Task: estimate the transition-state theory on ωB97M-V//r2SCAN+rVV10 (no better than guessing on published processes) result for the initial uptake of MoO2Cl2 with no inhibitor on amorphous WO3 with 4.1 OH per nm² (a model of tungsten's native oxide) versus amorphous HfO2 with 6.7 OH per nm² (precursor at 10 Pa) (remark: r2SCAN+rVV10 missed its lab check on sticking probabilities; first steps on ideal surfaces, not a film's selectivity; one patch of a glass that a learned potential made; this approach missed its lab check on selectivity; uptake on oxidised W may be too low).
Answer: log₁₀ of the uptake selectivity ratio, oxidized W over HfO2, at 400 °C -3.4 and log₁₀ of the uptake selectivity ratio, oxidized W over HfO2, at 550 °C -3.6